Simulation summary

## Heusler NbCo₂Al (Fm3̄m), +0.8% equibiaxial strain in (001)
WC results
net spin moment: 0.48 μB per atom
observed: unstrained NbCo2Al (L2_1, Fm-3m): saturation moment per atom = 0.338 μB